r²SCAN gives Ca4Ni3In16 (P4/mmm, #123) a ΔHf of -0.35 eV atom⁻¹.
r²SCAN predicts that Rh2Pt8Zn (C2/m, #12) has a volume dependence of the magnetic moment, ∂ln m/∂ln V of 21.1 and a K of 248 GPa.
r2SCAN+rVV10 predicts that Sr4PtAsO (I4mm, #107) has a real permittivity ε′ at 633 nm of 11 and an imaginary part of the dielectric function at 633 nm of 5.8.
r2SCAN + SOC predicts that KIrS2 (R-3m) has a valence-band spin splitting of 0.00 meV, a linear-in-k valence-band spin-splitting parameter of 0.00 eV Å, a spin-splitting energy ΔE (CB) of 0.00 meV and a spin-splitting parameter α of the conduction band of 0.00 eV Å.
r²SCAN predicts that Ba2Ag3Al5 (Ibam, #72) has a mean Bader atomic volume of barium of 26.6 Å3, a mean Bader atomic volume of silver of 29.0 Å3 and a mean Bader atomic volume of aluminum of 19.3 Å3.
r²SCAN predicts that Mg2TiIr3 (Cmmm, #65) has a volume-specific absorption cross-section σ_abs/V of a small sphere in H₂O (400–700 nm) of 12 μm²/μm³ and a volume-specific absorption cross-section σ_abs/V of a small sphere in H₂O (700–1350 nm) of 6.1 μm²/μm³.
r²SCAN predicts that Ca2SiN2 (Cmce) has a R(450 nm) of 20 %, a R(550 nm) of 18 %, a R(633 nm) of 16 % and a R(650 nm) of 15 %.
r²SCAN predicts that AcBiOS2 (P4/nmm, #129) has an average QTAIM charge of Bi of 1.33 e, an average QTAIM charge of Ac of 2.21 e, an average QTAIM charge of O of -1.43 e and an average QTAIM charge of S of -1.06 e.
r2SCAN+rVV10 predicts that CoCrS2 (P-4m2) has a mean imaginary part of the interband dielectric function from 800 to 2500 nm of 7.9.
r²SCAN gives Ba2Zn2Al3 (C2/m, #12) a CIE 1976 lightness of 75, a CIELAB a* (+ red, − green) of 0.00, a CIELAB b* (+ yellow, − blue) of -2 and a C* (CIELAB color) of 2.
r²SCAN gives Ti2AsN (R3m, #160) a density of states at the Fermi level of 0.16 per eV per atom.
r²SCAN predicts that Zr5Sn2Si2 (Cmce, #64) has a volume-specific absorption cross-section σ_abs/V of a small sphere in H₂O (400–700 nm) of 14 μm²/μm³ and a volume-specific absorption cross-section σ_abs/V of a small sphere in H₂O (700–1350 nm) of 5.7 μm²/μm³.